{"formula": "Ta4CN", "sg": "C2/m", "case": "(111) surface", "xc": "DFT-r2SCAN", "remark": "on (111), next to Ta", "r2SCAN dissociative adsorption energy of H2 (adjacent fragments) [eV]": -1.22}
{"formula": "Hg2GeSiAs4", "sg": "I-4", "xc": "r2SCAN+rVV10", "elongation of the equilibrium crystal shape": 1.02, "Wulff shape flatness": 1, "percentage of total facet area from the dominant form in the equilibrium morphology [%]": 24, "surface energy weighted by Wulff facet area fractions [J m-2]": 0.673, "nanoparticle formation energy (size 5 nm) [eV atom⁻¹]": 0.112, "Wulff crystal sphericity": 0.97}
{"formula": "Rb2W(O2)4", "sg": "P21/c", "xc": "G0W0 with spin-orbit coupling", "computed band-gap energy [eV]": 5.49}
{"formula": "manganese(III) oxychloride (MnOCl)", "sg": "P21/m", "xc": "r2SCAN+rVV10", "magnetic moment [Bohr magnetons per atom]": 0.00}
{"formula": "Hf2Ge", "sg": "I4/mcm", "case": "(112) surface", "xc": "DFT-r2SCAN", "work function φ [eV]": 3.67}
{"formula": "B1 gallium(III) nitride", "xc": "the study of doping limits (r2SCAN, against HSE06's band edges)", "n-type dopability limit below the conduction-band minimum (CBM) [eV]": -0.185, "p-type Fermi-level pinning energy above the valence-band maximum [eV]": 0.94}
{"formula": "MgZr2N3", "sg": "Pnma", "case": "interstitial Cl", "xc": "DFT-r2SCAN", "remark": "with the framework broken", "binding energy (BE) of one additional Cl atom [eV]": -4.97}
{"formula": "Te2SeO7", "sg": "Pmn21", "xc": "DFT-r2SCAN", "rigidity modulus [GPa]": 18, "Young's modulus [GPa]": 45}
{"formula": "Ti8GaN4", "sg": "I4/m", "case": "interstitial S atom (S_i)", "xc": "DFT-r2SCAN", "binding energy (BE) of one additional S atom [eV]": 0.15, "ΔV on adding one S atom [Å3]": 16.8, "total magnetic moment of the cell with one extra S atom relative to the pristine cell [μB]": 0.00}
{"formula": "V2Te2O9", "sg": "Fdd2", "xc": "the study of doping limits (r2SCAN, against HSE06's band edges)", "n-type dopability limit below the conduction-band minimum (CBM) [eV]": 0.37}
{"formula": "vanadium tetraphosphide (VP4)", "sg": "C2/c", "case": "interstitial Cl atom (Cl_i)", "xc": "DFT-r2SCAN", "remark": "with the framework broken", "binding energy (BE) of one additional Cl atom [eV]": -2.43}
{"formula": "ScPdPt6", "sg": "P4/mmm", "case": "(111) surface", "xc": "DFT-r2SCAN", "work function φ [eV]": 4.76}
{"formula": "calcium monoaluminate (CaAl2O4)", "sg": "P21/m", "xc": "DFT-r2SCAN", "B0 [GPa]": 169}
{"formula": "SrSb2P", "sg": "C2/m", "xc": "r2SCAN+rVV10", "B0 [GPa]": 38}
{"formula": "Sb2Se2S", "sg": "Pnma", "xc": "r2SCAN+D4", "formation enthalpy [eV atom⁻¹]": -0.30}
{"formula": "CoTiB3", "sg": "Cmcm", "case": "(010) surface, nonmagnetic calculation", "xc": "DFT-r2SCAN", "surface formation energy [J m-2]": 2.85}